Q: What does r²SCAN+rVV10//rev-vdW-DF2 give for the reaction cyclo[CCHCH(O)CHCHCH]* → CHCCHCHCHCHO* on Ru(0001) (remark: not checked against measurements)?
A: The reaction energy relative to isolated adsorbed species, without coadsorbate interactions is -0.77 eV.

Task: estimate the HSE06 ΔSCF on r²SCAN geometries result for an O atom (neighbours Zn at 2.01 Å (which has 4 O), Zn at 2.04 Å (4 O), Zn at 2.06 Å (4 O), In at 2.08 Å (4 O); 2.42 Å from the defect) at an O vacancy holding one H (charge +1; as H on metal; the missing O was bonded to 2 In and 2 Zn; nearest metals Zn at 2.0 Å, In at 2.3 Å, Zn at 2.4 Å, In at 2.5 Å and Zn at 2.9 Å) in non-crystalline In–Ga–Zn oxide with [In]:[Ga]:[Zn] = 5:1:6 (remark: not checked against measurements; a learned potential made the glass; without the cell's charged background, about 0.2 eV higher per unit of positive charge).
Answer: core-electron binding energy shift ΔCEBE of O 1s from the O mean in the defect-free film 0.14 eV